DFT results

KNa2Tl3F6 (C2/m) by r2SCAN => conduction-band effective mass 0.70 m_0
Rh2S3 (R-3c) by r2SCAN => conduction-band effective mass 1.30 m_0
Y3MgAlS7 (P6_3) by r2SCAN => conduction-band effective mass 1.70 m_0
AcCrAsO6 (C2) by r²SCAN+U => conduction-band effective mass 31.00 m_0
ZnV2O6 (Amm2) by r2SCAN => conduction-band effective mass 2.10 m_0
KSnAsS5 (Pbam) by r²SCAN+rVV10 => conduction-band effective mass 2.00 m_0
CuP10 (P-1) by r²SCAN+rVV10 => conduction-band effective mass 0.61 m_0
Mg30NiMnO32 (P4/mmm) by r²SCAN+U => conduction-band effective mass 35.00 m_0